Relaxed structures from a DFT study of Ta(NMe2)5 adsorbed on bare GaN(10-10)

They can include metastable forms and reference structures, such as a clean host or a free molecule. Learned potentials proposed many of the starting structures, and made any amorphous part.

A slab (C10Ga88H30N93Ta), relaxed in r2SCAN+rVV10 with the first 88 atoms held:
222
Lattice="14.069 0 0 -4.8031 12.853 0 0 0 33" pbc="T T F"
N 3.445 1.013 5
N 9.403 2.182 5
N 1.293 3.35 5
N 7.251 4.519 5
N -0.86 5.687 5
N 5.099 6.856 5
N 11.057 8.024 5
N 2.946 9.193 5
N 8.905 10.361 5
N 0.794 11.529 5
N 6.753 12.698 5
Ga 12.874 1.059 5.248
Ga 4.763 2.227 5.248
Ga 10.721 3.396 5.248
Ga 2.611 4.564 5.248
Ga 8.569 5.732 5.248
Ga 0.458 6.901 5.248
Ga 6.417 8.069 5.248
Ga -1.694 9.238 5.248
Ga 4.264 10.406 5.248
Ga -3.846 11.575 5.248
Ga 2.112 12.743 5.248
Ga 10.024 0.594 5.796
Ga 1.913 1.762 5.796
Ga 7.872 2.93 5.796
Ga -0.239 4.099 5.796
Ga 5.719 5.267 5.796
Ga -2.392 6.436 5.796
Ga 3.567 7.604 5.796
Ga 9.525 8.773 5.796
Ga 1.415 9.941 5.796
Ga 7.373 11.11 5.796
Ga -0.738 12.278 5.796
N 0.483 0.445 5.881
N 6.441 1.613 5.881
N 12.4 2.782 5.881
N 4.289 3.95 5.881
N 10.247 5.119 5.881
N 2.137 6.287 5.881
N 8.095 7.455 5.881
N -0.016 8.624 5.881
N 5.943 9.793 5.881
N -2.168 10.961 5.881
N 3.791 12.129 5.881
N 10.475 1.009 7.729
N 2.364 2.178 7.729
N 8.323 3.346 7.729
N 0.212 4.514 7.729
N 6.17 5.683 7.729
N -1.94 6.851 7.729
N 4.018 8.02 7.729
N 9.976 9.188 7.729
N 1.866 10.357 7.729
N 7.824 11.525 7.729
N -0.287 12.694 7.729
Ga 5.942 1.153 7.779
Ga 11.9 2.322 7.779
Ga 3.789 3.49 7.779
Ga 9.748 4.659 7.779
Ga 1.637 5.827 7.779
Ga 7.595 6.995 7.779
Ga -0.515 8.164 7.779
Ga 5.443 9.332 7.779
Ga -2.667 10.501 7.779
Ga 3.291 11.669 7.779
Ga 9.249 12.838 7.779
N 7.502 0.431 8.649
Ga 2.98 0.585 8.622
N 13.46 1.599 8.649
Ga 8.939 1.754 8.622
N 5.35 2.768 8.649
Ga 0.828 2.922 8.622
N 11.308 3.936 8.649
Ga 6.787 4.091 8.622
N 3.197 5.104 8.649
Ga -1.324 5.259 8.622
N 9.156 6.273 8.649
Ga 4.634 6.428 8.622
N 1.045 7.441 8.649
Ga 10.592 7.596 8.622
N 7.003 8.61 8.649
Ga 2.482 8.765 8.622
N -1.107 9.778 8.649
Ga 8.44 9.933 8.622
N 4.851 10.947 8.649
Ga 0.33 11.101 8.622
N -3.26 12.115 8.649
Ga 6.288 12.27 8.622
Ga 7.033 0.014 10.516
N 3.447 1.01 10.48
Ga 12.997 1.166 10.501
N 9.389 2.197 10.491
Ga 4.886 2.337 10.51
N 1.3 3.348 10.476
Ga 10.828 3.515 10.515
N 7.253 4.52 10.464
Ga 2.74 4.67 10.509
N -0.872 5.693 10.483
Ga 8.682 5.834 10.495
N 5.11 6.846 10.483
Ga 0.572 7.008 10.502
N 11.062 8.032 10.471
Ga 6.546 8.168 10.515
N 2.947 9.197 10.476
Ga -1.574 9.353 10.505
N 8.916 10.343 10.497
Ga 4.38 10.52 10.501
N 0.794 11.535 10.482
Ga -3.726 11.68 10.511
N 6.755 12.7 10.475
Ga 9.992 0.575 11.335
Ga -0.262 4.075 11.326
Ga 3.541 7.576 11.329
Ga 1.389 9.921 11.343
Ga 7.348 11.083 11.333
N 0.462 0.424 11.406
N 6.415 1.599 11.416
Ga 1.893 1.737 11.351
N 12.381 2.764 11.379
Ga 7.822 2.935 11.392
N 4.269 3.922 11.404
N 10.206 5.119 11.43
Ga 5.71 5.219 11.37
N 2.113 6.269 11.387
Ga 11.634 6.435 11.367
N 8.1 7.416 11.424
N -0.036 8.606 11.394
Ga 9.53 8.728 11.391
N 5.921 9.773 11.382
N -2.192 10.937 11.416
N 3.768 12.11 11.401
Ga -0.762 12.257 11.358
N 10.501 1.028 13.226
N 0.25 4.526 13.222
N 6.199 5.68 13.216
N -1.957 6.878 13.226
N 4.018 8.041 13.229
N 1.883 10.376 13.246
N 7.843 11.541 13.239
Ga 0.009 0.006 13.335
N 2.399 2.194 13.25
Ga 11.934 2.345 13.29
N 8.312 3.399 13.262
Ga 3.856 3.51 13.345
Ga 9.759 4.681 13.332
Ga 1.673 5.845 13.313
Ga 7.614 6.989 13.309
Ga -0.505 8.18 13.303
N 10.003 9.147 13.303
Ga 5.448 9.351 13.293
Ga -2.656 10.507 13.344
Ga 3.31 11.703 13.334
N -0.258 12.726 13.257
Ga 5.971 1.229 13.363
Ga 8.817 1.661 13.841
Ga -1.424 5.163 13.799
Ga 4.522 6.313 13.819
Ga 8.303 9.801 13.814
Ga 2.859 0.468 13.88
Ga 0.717 2.807 13.862
Ga 2.34 8.643 13.86
Ga 0.204 10.995 13.866
Ga 6.158 12.155 13.854
N 7.508 0.44 14.137
N 13.455 1.602 14.13
N 11.33 3.949 14.065
N 3.197 5.105 14.114
N 1.023 7.427 14.125
N 6.979 8.585 14.059
N -1.106 9.769 14.134
N 4.847 10.936 14.128
N -3.266 12.104 14.146
N 5.37 2.798 14.194
Ga 6.722 4.081 14.201
Ga 10.571 7.52 14.207
N 9.109 6.241 14.37
H 10.264 2.483 15.607
H 8.541 2.996 15.687
H 6.091 6.806 15.673
H 4.972 5.377 15.905
H -1.015 7.022 15.88
H 8.886 9.209 15.908
H -2.04 5.539 15.971
C 9.47 2.908 16.243
N 7.041 4.946 16.169
C 5.891 5.886 16.233
N 10.961 7.365 16.177
C -1.888 6.553 16.353
H -1.863 9.058 16.392
H 7.206 9.53 16.39
Ta 9.013 6.039 16.573
N 9.901 4.194 16.74
C 8.166 9.124 16.725
H 10.527 9.386 16.765
H 5.714 3.451 16.882
H 11.9 3.597 16.853
C -2.763 8.64 16.854
H 9.294 2.198 17.064
C 6.662 3.913 17.175
N 8.034 7.749 17.16
H 7.4 3.126 17.26
H 5.698 6.179 17.264
H -1.656 6.453 17.419
C 11.093 3.903 17.532
H 8.543 9.751 17.548
H -2.566 8.464 17.915
H 6.139 8.16 17.975
H 11.416 4.763 18.109
H 10.918 3.068 18.221
H 6.54 4.377 18.16
C 7.125 7.808 18.302
N 9.287 5.932 18.617
H 7.014 6.836 18.779
H 8.898 3.877 18.909
H 9.687 7.98 18.929
H 7.481 8.525 19.052
C 9.162 4.765 19.475
C 9.685 7.039 19.471
H 10.699 6.867 19.862
H 10.079 4.561 20.046
H 8.368 4.946 20.214
H 9.027 7.136 20.346

A slab (C10Ga88H30N93Ta), relaxed in r2SCAN+rVV10 with the first 88 atoms held:
222
Lattice="14.069 0 0 -4.8031 12.853 0 0 0 33" pbc="T T F"
N 3.445 1.013 5
N 9.403 2.182 5
N 1.293 3.35 5
N 7.251 4.519 5
N -0.86 5.687 5
N 5.099 6.856 5
N 11.057 8.024 5
N 2.946 9.193 5
N 8.905 10.361 5
N 0.794 11.529 5
N 6.753 12.698 5
Ga 12.874 1.059 5.248
Ga 4.763 2.227 5.248
Ga 10.721 3.396 5.248
Ga 2.611 4.564 5.248
Ga 8.569 5.732 5.248
Ga 0.458 6.901 5.248
Ga 6.417 8.069 5.248
Ga -1.694 9.238 5.248
Ga 4.264 10.406 5.248
Ga -3.846 11.575 5.248
Ga 2.112 12.743 5.248
Ga 10.024 0.594 5.796
Ga 1.913 1.762 5.796
Ga 7.872 2.93 5.796
Ga -0.239 4.099 5.796
Ga 5.719 5.267 5.796
Ga -2.392 6.436 5.796
Ga 3.567 7.604 5.796
Ga 9.525 8.773 5.796
Ga 1.415 9.941 5.796
Ga 7.373 11.11 5.796
Ga -0.738 12.278 5.796
N 0.483 0.445 5.881
N 6.441 1.613 5.881
N 12.4 2.782 5.881
N 4.289 3.95 5.881
N 10.247 5.119 5.881
N 2.137 6.287 5.881
N 8.095 7.455 5.881
N -0.016 8.624 5.881
N 5.943 9.793 5.881
N -2.168 10.961 5.881
N 3.791 12.129 5.881
N 10.475 1.009 7.729
N 2.364 2.178 7.729
N 8.323 3.346 7.729
N 0.212 4.514 7.729
N 6.17 5.683 7.729
N -1.94 6.851 7.729
N 4.018 8.02 7.729
N 9.976 9.188 7.729
N 1.866 10.357 7.729
N 7.824 11.525 7.729
N -0.287 12.694 7.729
Ga 5.942 1.153 7.779
Ga 11.9 2.322 7.779
Ga 3.789 3.49 7.779
Ga 9.748 4.659 7.779
Ga 1.637 5.827 7.779
Ga 7.595 6.995 7.779
Ga -0.515 8.164 7.779
Ga 5.443 9.332 7.779
Ga -2.667 10.501 7.779
Ga 3.291 11.669 7.779
Ga 9.249 12.838 7.779
N 7.502 0.431 8.649
Ga 2.98 0.585 8.622
N 13.46 1.599 8.649
Ga 8.939 1.754 8.622
N 5.35 2.768 8.649
Ga 0.828 2.922 8.622
N 11.308 3.936 8.649
Ga 6.787 4.091 8.622
N 3.197 5.104 8.649
Ga -1.324 5.259 8.622
N 9.156 6.273 8.649
Ga 4.634 6.428 8.622
N 1.045 7.441 8.649
Ga 10.592 7.596 8.622
N 7.003 8.61 8.649
Ga 2.482 8.765 8.622
N -1.107 9.778 8.649
Ga 8.44 9.933 8.622
N 4.851 10.947 8.649
Ga 0.33 11.101 8.622
N -3.26 12.115 8.649
Ga 6.288 12.27 8.622
Ga 7.038 0.007 10.512
N 3.445 1.012 10.478
Ga 12.991 1.17 10.505
N 9.391 2.195 10.489
Ga 4.886 2.337 10.508
N 1.294 3.351 10.477
Ga 10.827 3.512 10.511
N 7.255 4.516 10.468
Ga 2.738 4.673 10.506
N -0.87 5.693 10.481
Ga 8.675 5.835 10.497
N 5.111 6.849 10.478
Ga 0.576 7.01 10.502
N 11.059 8.031 10.468
Ga 6.549 8.165 10.522
N 2.953 9.196 10.479
Ga -1.576 9.352 10.501
N 8.909 10.349 10.488
Ga 4.391 10.516 10.51
N 0.797 11.532 10.48
Ga -3.73 11.683 10.508
N 6.75 12.702 10.482
Ga 1.889 1.738 11.347
Ga -0.266 4.077 11.333
Ga 3.55 7.578 11.337
Ga 1.392 9.918 11.342
Ga 7.348 11.086 11.34
Ga -0.763 12.255 11.35
N 0.457 0.426 11.403
Ga 9.991 0.582 11.351
N 6.418 1.591 11.4
N 12.373 2.768 11.394
Ga 7.822 2.924 11.394
N 4.267 3.926 11.39
N 10.207 5.121 11.423
Ga 5.709 5.223 11.367
N 2.118 6.272 11.387
Ga 11.64 6.435 11.361
N -0.037 8.607 11.389
Ga 9.521 8.735 11.374
N 5.931 9.764 11.408
N -2.194 10.939 11.403
N 3.774 12.107 11.404
N 8.1 7.412 11.451
N 2.388 2.191 13.243
N 0.245 4.532 13.227
N 6.197 5.69 13.205
N -1.959 6.887 13.219
N 4.038 8.041 13.245
N 1.887 10.37 13.243
N 7.842 11.55 13.242
N -0.265 12.717 13.243
Ga 0.009 0.015 13.334
N 10.491 1.043 13.251
Ga 5.963 1.214 13.339
Ga 11.933 2.356 13.312
N 8.316 3.381 13.263
Ga 3.849 3.503 13.325
Ga 9.753 4.669 13.297
Ga 1.675 5.846 13.31
Ga 7.619 6.979 13.349
Ga -0.503 8.186 13.298
N 9.994 9.159 13.253
Ga 5.474 9.348 13.333
Ga -2.655 10.509 13.323
Ga 3.313 11.696 13.334
Ga -1.413 5.193 13.824
Ga 4.522 6.3 13.83
Ga 8.332 9.826 13.838
Ga 2.858 0.467 13.872
Ga 8.795 1.657 13.886
Ga 0.716 2.813 13.867
Ga 2.351 8.641 13.862
Ga 0.208 10.995 13.86
Ga 6.159 12.168 13.866
N 7.488 0.422 14.135
N 13.454 1.608 14.138
N 5.361 2.783 14.139
N 11.334 3.987 14.08
N 3.193 5.095 14.108
N 1.027 7.43 14.114
Ga 10.536 7.526 14.144
N 7.026 8.597 14.137
N -1.109 9.776 14.122
N 4.855 10.94 14.135
N -3.268 12.102 14.135
Ga 6.714 4.067 14.18
N 9.133 6.179 14.415
H 10.134 2.995 15.261
H 6.159 6.754 15.699
H -1.194 8.002 15.878
N 6.998 4.816 16.033
H 4.956 5.424 15.953
H -1.625 6.287 16.121
N 10.793 7.624 16.059
H 8.917 1.945 16.185
C 9.764 2.663 16.231
C 5.944 5.824 16.235
H 9.55 9.34 16.216
H -2.783 9.68 16.194
H 7.611 8.306 16.286
C -1.875 7.319 16.394
Ta 9.216 5.778 16.592
C 10.523 8.982 16.559
H 10.601 2.097 16.669
H 7.183 2.813 16.743
H 5.553 3.45 16.768
C 6.603 3.711 16.936
N 9.436 3.807 17.049
H 5.855 6.078 17.293
C 7.526 8.146 17.363
H -1.698 7.411 17.465
H 11.732 4.161 17.55
H 6.456 8.171 17.596
H 10.52 9.011 17.652
N 8.114 6.883 17.789
H 8.001 8.978 17.898
H 6.73 4.003 17.984
N 10.57 5.813 18.181
C 11.696 4.907 18.343
H -1.42 5.454 18.333
H 8.496 2.54 18.443
C 9.29 3.296 18.408
H 10.212 2.804 18.738
H 9.054 4.081 19.119
H 9.974 7.623 19.094
H 6.634 6.386 19.199
C 7.711 6.589 19.153
C 10.686 6.814 19.224
H 11.657 4.386 19.312
H -2.377 7.256 19.271
H 8.243 5.729 19.55
H 7.906 7.447 19.807
H 10.515 6.362 20.216

A slab (C10Ga88H30N93Ta), relaxed in r2SCAN+rVV10 with the first 88 atoms held:
222
Lattice="14.069 0 0 -4.8031 12.853 0 0 0 33" pbc="T T F"
N 3.445 1.013 5
N 9.403 2.182 5
N 1.293 3.35 5
N 7.251 4.519 5
N -0.86 5.687 5
N 5.099 6.856 5
N 11.057 8.024 5
N 2.946 9.193 5
N 8.905 10.361 5
N 0.794 11.529 5
N 6.753 12.698 5
Ga 12.874 1.059 5.248
Ga 4.763 2.227 5.248
Ga 10.721 3.396 5.248
Ga 2.611 4.564 5.248
Ga 8.569 5.732 5.248
Ga 0.458 6.901 5.248
Ga 6.417 8.069 5.248
Ga -1.694 9.238 5.248
Ga 4.264 10.406 5.248
Ga -3.846 11.575 5.248
Ga 2.112 12.743 5.248
Ga 10.024 0.594 5.796
Ga 1.913 1.762 5.796
Ga 7.872 2.93 5.796
Ga -0.239 4.099 5.796
Ga 5.719 5.267 5.796
Ga -2.392 6.436 5.796
Ga 3.567 7.604 5.796
Ga 9.525 8.773 5.796
Ga 1.415 9.941 5.796
Ga 7.373 11.11 5.796
Ga -0.738 12.278 5.796
N 0.483 0.445 5.881
N 6.441 1.613 5.881
N 12.4 2.782 5.881
N 4.289 3.95 5.881
N 10.247 5.119 5.881
N 2.137 6.287 5.881
N 8.095 7.455 5.881
N -0.016 8.624 5.881
N 5.943 9.793 5.881
N -2.168 10.961 5.881
N 3.791 12.129 5.881
N 10.475 1.009 7.729
N 2.364 2.178 7.729
N 8.323 3.346 7.729
N 0.212 4.514 7.729
N 6.17 5.683 7.729
N -1.94 6.851 7.729
N 4.018 8.02 7.729
N 9.976 9.188 7.729
N 1.866 10.357 7.729
N 7.824 11.525 7.729
N -0.287 12.694 7.729
Ga 5.942 1.153 7.779
Ga 11.9 2.322 7.779
Ga 3.789 3.49 7.779
Ga 9.748 4.659 7.779
Ga 1.637 5.827 7.779
Ga 7.595 6.995 7.779
Ga -0.515 8.164 7.779
Ga 5.443 9.332 7.779
Ga -2.667 10.501 7.779
Ga 3.291 11.669 7.779
Ga 9.249 12.838 7.779
N 7.502 0.431 8.649
Ga 2.98 0.585 8.622
N 13.46 1.599 8.649
Ga 8.939 1.754 8.622
N 5.35 2.768 8.649
Ga 0.828 2.922 8.622
N 11.308 3.936 8.649
Ga 6.787 4.091 8.622
N 3.197 5.104 8.649
Ga -1.324 5.259 8.622
N 9.156 6.273 8.649
Ga 4.634 6.428 8.622
N 1.045 7.441 8.649
Ga 10.592 7.596 8.622
N 7.003 8.61 8.649
Ga 2.482 8.765 8.622
N -1.107 9.778 8.649
Ga 8.44 9.933 8.622
N 4.851 10.947 8.649
Ga 0.33 11.101 8.622
N -3.26 12.115 8.649
Ga 6.288 12.27 8.622
Ga 7.037 0.003 10.506
N 3.446 1.017 10.479
Ga 12.989 1.159 10.506
N 9.412 2.181 10.478
Ga 4.884 2.34 10.507
N 1.294 3.355 10.476
Ga 10.845 3.51 10.508
N 7.257 4.521 10.476
Ga 2.73 4.678 10.507
N -0.874 5.697 10.49
Ga 8.694 5.85 10.504
N 5.101 6.859 10.476
Ga 0.571 7.008 10.507
N 11.041 8.035 10.494
Ga 6.544 8.184 10.505
N 2.949 9.197 10.476
Ga -1.587 9.341 10.503
N 8.913 10.347 10.492
Ga 4.392 10.518 10.507
N 0.796 11.533 10.478
Ga -3.736 11.675 10.505
N 6.763 12.679 10.49
Ga 10.006 0.563 11.339
Ga 1.882 1.739 11.338
Ga 7.852 2.908 11.34
Ga -0.269 4.077 11.335
Ga 5.695 5.244 11.339
Ga 3.541 7.582 11.341
Ga 1.387 9.915 11.337
Ga -0.769 12.25 11.335
N 0.462 0.423 11.4
N 6.423 1.597 11.398
N 12.381 2.758 11.4
N 4.266 3.932 11.4
N 10.225 5.099 11.399
N 2.111 6.27 11.403
Ga 11.629 6.436 11.381
N 8.077 7.436 11.384
N -0.041 8.606 11.401
Ga 9.497 8.755 11.443
N 5.921 9.771 11.395
N -2.192 10.937 11.4
Ga 7.371 11.059 11.395
N 3.769 12.112 11.397
N 10.498 1.023 13.242
N 2.389 2.211 13.235
N 8.347 3.358 13.239
N 0.241 4.532 13.236
N 6.189 5.698 13.227
N 4.03 8.043 13.235
N 1.886 10.377 13.235
N -0.252 12.725 13.228
Ga 5.979 1.187 13.325
Ga 11.925 2.341 13.326
Ga 3.821 3.527 13.331
Ga 9.762 4.705 13.317
Ga 1.665 5.857 13.333
N -1.947 6.882 13.276
Ga 7.631 7.033 13.287
Ga -0.504 8.186 13.314
N 9.973 9.192 13.333
Ga 5.494 9.343 13.316
Ga -2.669 10.504 13.312
N 7.856 11.506 13.281
Ga 3.323 11.689 13.323
Ga 9.263 12.844 13.318
Ga 2.875 0.488 13.835
Ga -1.445 5.149 13.827
Ga 0.213 11.002 13.842
Ga 8.82 1.635 13.862
Ga 0.704 2.806 13.859
Ga 6.671 3.985 13.859
Ga 4.522 6.326 13.859
Ga 2.355 8.651 13.86
Ga 6.176 12.144 13.851
N 7.501 0.423 14.137
N 13.461 1.59 14.136
N 5.351 2.77 14.138
N 11.304 3.935 14.12
N 3.199 5.114 14.142
N 9.117 6.259 14.135
N 1.029 7.445 14.144
Ga 10.486 7.512 14.132
N 6.983 8.57 14.122
N -1.107 9.797 14.125
N 4.848 10.935 14.121
N -3.234 12.126 14.1
Ga 8.347 9.837 14.212
H 11.165 5.47 15.934
H 8.179 12.308 15.908
H -1.08 7.097 15.96
H -1.398 8.811 16.036
H -4.206 11.864 16.017
H 8.013 6.952 16.158
N 8.505 10.231 16.248
H 6.502 10.962 16.194
N 10.943 7.574 16.267
H -2.416 10.571 16.433
C 8.884 11.651 16.433
C -1.68 7.856 16.475
H 6.623 9.242 16.459
H 9.682 5.895 16.723
C 10.736 6.152 16.674
C 7.091 10.189 16.701
H 6.446 7.268 16.883
C 7.478 6.981 17.117
H -2.555 12.025 17.399
H 7.471 5.965 17.54
H -1.428 7.802 17.538
C -2.406 10.942 17.465
H 8.836 11.926 17.492
H 11.219 5.983 17.638
Ta 9.764 8.737 17.552
H 7.031 10.399 17.776
H -1.409 10.748 17.885
N 8.071 7.919 18.056
N -3.443 10.33 18.281
H 6.33 8.562 19.028
N 10.503 7.819 19.219
H 9.146 6.199 19.284
C 7.296 8.098 19.26
H -4.042 11.988 19.42
H -1.869 9.047 19.498
C -3.635 10.979 19.556
H 7.097 7.137 19.749
C 9.96 6.628 19.86
H 10.737 5.861 19.966
H -1.663 7.368 20
C -2.374 8.203 19.961
H 7.827 8.739 19.967
H -2.688 11.075 20.103
H 9.741 10.406 20.174
H 9.598 6.852 20.874
H -2.614 8.463 21.002

A slab (C10Ga88H30N93Ta), relaxed in r2SCAN+rVV10 with the first 88 atoms held:
222
Lattice="14.069 0 0 -4.8031 12.853 0 0 0 33" pbc="T T F"
N 3.445 1.013 5
N 9.403 2.182 5
N 1.293 3.35 5
N 7.251 4.519 5
N -0.86 5.687 5
N 5.099 6.856 5
N 11.057 8.024 5
N 2.946 9.193 5
N 8.905 10.361 5
N 0.794 11.529 5
N 6.753 12.698 5
Ga 12.874 1.059 5.248
Ga 4.763 2.227 5.248
Ga 10.721 3.396 5.248
Ga 2.611 4.564 5.248
Ga 8.569 5.732 5.248
Ga 0.458 6.901 5.248
Ga 6.417 8.069 5.248
Ga -1.694 9.238 5.248
Ga 4.264 10.406 5.248
Ga -3.846 11.575 5.248
Ga 2.112 12.743 5.248
Ga 10.024 0.594 5.796
Ga 1.913 1.762 5.796
Ga 7.872 2.93 5.796
Ga -0.239 4.099 5.796
Ga 5.719 5.267 5.796
Ga -2.392 6.436 5.796
Ga 3.567 7.604 5.796
Ga 9.525 8.773 5.796
Ga 1.415 9.941 5.796
Ga 7.373 11.11 5.796
Ga -0.738 12.278 5.796
N 0.483 0.445 5.881
N 6.441 1.613 5.881
N 12.4 2.782 5.881
N 4.289 3.95 5.881
N 10.247 5.119 5.881
N 2.137 6.287 5.881
N 8.095 7.455 5.881
N -0.016 8.624 5.881
N 5.943 9.793 5.881
N -2.168 10.961 5.881
N 3.791 12.129 5.881
N 10.475 1.009 7.729
N 2.364 2.178 7.729
N 8.323 3.346 7.729
N 0.212 4.514 7.729
N 6.17 5.683 7.729
N -1.94 6.851 7.729
N 4.018 8.02 7.729
N 9.976 9.188 7.729
N 1.866 10.357 7.729
N 7.824 11.525 7.729
N -0.287 12.694 7.729
Ga 5.942 1.153 7.779
Ga 11.9 2.322 7.779
Ga 3.789 3.49 7.779
Ga 9.748 4.659 7.779
Ga 1.637 5.827 7.779
Ga 7.595 6.995 7.779
Ga -0.515 8.164 7.779
Ga 5.443 9.332 7.779
Ga -2.667 10.501 7.779
Ga 3.291 11.669 7.779
Ga 9.249 12.838 7.779
N 7.502 0.431 8.649
Ga 2.98 0.585 8.622
N 13.46 1.599 8.649
Ga 8.939 1.754 8.622
N 5.35 2.768 8.649
Ga 0.828 2.922 8.622
N 11.308 3.936 8.649
Ga 6.787 4.091 8.622
N 3.197 5.104 8.649
Ga -1.324 5.259 8.622
N 9.156 6.273 8.649
Ga 4.634 6.428 8.622
N 1.045 7.441 8.649
Ga 10.592 7.596 8.622
N 7.003 8.61 8.649
Ga 2.482 8.765 8.622
N -1.107 9.778 8.649
Ga 8.44 9.933 8.622
N 4.851 10.947 8.649
Ga 0.33 11.101 8.622
N -3.26 12.115 8.649
Ga 6.288 12.27 8.622
Ga 7.02 0.004 10.515
N 3.439 1.022 10.48
Ga 12.998 1.165 10.507
N 9.399 2.187 10.479
Ga 4.872 2.326 10.483
N 1.299 3.338 10.472
Ga 10.845 3.508 10.505
N 7.241 4.533 10.484
Ga 2.704 4.67 10.476
N -0.845 5.68 10.482
Ga 8.693 5.843 10.502
N 5.101 6.873 10.467
Ga 0.593 6.998 10.528
N 11.067 8.02 10.481
Ga 6.538 8.192 10.505
N 2.946 9.178 10.488
Ga -1.563 9.346 10.518
N 8.905 10.354 10.479
Ga 4.372 10.515 10.508
N 0.783 11.536 10.491
Ga -3.72 11.675 10.505
N 6.749 12.698 10.477
Ga 9.993 0.567 11.339
Ga 7.842 2.92 11.335
N 4.278 3.966 11.345
Ga 11.664 6.406 11.349
Ga 7.346 11.085 11.348
N 0.46 0.406 11.376
N 6.4 1.619 11.425
Ga 1.867 1.72 11.388
N 12.378 2.764 11.38
Ga -0.246 4.057 11.367
N 10.225 5.099 11.403
Ga 5.696 5.3 11.367
N 8.075 7.432 11.393
Ga 3.564 7.568 11.391
N -0.024 8.592 11.417
Ga 9.508 8.747 11.35
N 5.909 9.777 11.398
Ga 1.392 9.918 11.353
N -2.186 10.934 11.406
N 3.754 12.116 11.407
Ga -0.785 12.271 11.382
N 2.148 6.23 11.46
Ga 3.774 3.491 13.112
N 10.489 1.026 13.233
N 2.363 2.203 13.222
N 8.31 3.366 13.238
N 0.252 4.532 13.222
N 10.017 9.213 13.247
N 7.86 11.554 13.232
Ga 0.053 0.023 13.314
Ga 5.928 1.174 13.326
Ga 11.953 2.33 13.301
Ga 9.772 4.68 13.33
N 6.14 5.704 13.258
N -1.916 6.866 13.256
Ga 7.613 7.009 13.307
N 4.029 7.969 13.25
Ga -0.469 8.171 13.35
Ga 5.443 9.336 13.321
N 1.892 10.375 13.258
Ga 3.309 11.705 13.342
N -0.285 12.722 13.256
Ga 1.68 5.819 13.363
Ga -2.629 10.564 13.351
Ga 8.82 1.644 13.848
Ga 6.63 3.984 13.839
Ga 8.332 9.833 13.844
Ga -1.429 5.134 13.862
Ga 10.469 7.483 13.87
Ga 2.392 8.656 13.891
Ga 0.207 11 13.869
Ga 6.18 12.153 13.858
N 7.479 0.459 14.144
Ga 2.919 0.573 14.13
N 13.47 1.593 14.061
Ga 0.748 2.866 14.094
N 11.309 3.92 14.114
N 9.143 6.267 14.137
N 7.014 8.62 14.063
N -1.094 9.768 14.14
N 4.848 10.946 14.126
N 5.218 2.81 14.175
N 1.082 7.416 14.159
N -3.231 12.146 14.151
Ga 4.643 6.413 14.284
N 3.293 4.893 14.438
H 6.654 4.899 15.712
H 5.681 1.104 15.801
H -0.242 5.014 15.933
H 1.454 5.517 15.864
N 3.546 1.28 16.024
H 7.372 3.241 16.012
N 1.142 3.392 15.995
Ta 3.66 3.51 15.99
H 3.768 8.828 16.02
N 4.859 6.977 16.073
H 0.014 12.433 16.108
H 6.968 6.955 16.243
C 4.856 0.655 16.34
C 0.779 4.788 16.296
H 2.79 7.34 16.265
H 0.049 1.576 16.404
H -0.899 3.014 16.413
C 6.751 4.06 16.417
C 3.753 7.812 16.486
H 6.25 8.515 16.564
C 0.079 2.616 16.708
C 6.094 7.436 16.683
H 1.597 0.922 16.815
H -2.159 12.377 16.782
N 5.471 3.604 16.901
C 2.616 0.603 16.963
H 7.339 4.513 17.224
H 5.052 0.725 17.412
H 0.742 4.955 17.375
H 3.781 8 17.568
H 0.16 2.711 17.79
N 3.13 4.181 17.813
H 4.47 5.793 17.839
H 6.083 7.211 17.764
H 2.918 0.784 18
H 6.469 2.317 18.22
C 5.697 3.096 18.25
H 1.909 2.559 18.392
C 3.738 5.317 18.485
H 4.798 2.655 18.672
H 2.956 6.05 18.725
C 2.304 3.487 18.78
H 6.057 3.883 18.922
H 1.469 4.108 19.133
H 4.196 5.019 19.437
H 2.908 3.248 19.669
